Simulation summary

Within RPBE//r²SCAN+rVV10, the reaction Hf* + 4 F* → Hf vacancy + HfF4(g) at a top Hf atom (originally bonded to 6 F; already out on the surface, 6.3 Å from its lattice site) on fluorinated monoclinic HfO₂(1̄11) surface at a F coverage of 18.3 nm⁻² (rebuilt surface, 1.31 nm² simulation cell) (remark: not checked against measurements; the surface has many rebuilt forms, and lower ones may exist; the surface is metastable, as it has a lower form) is found to have a desorption energy of the etch product of 0.91 eV.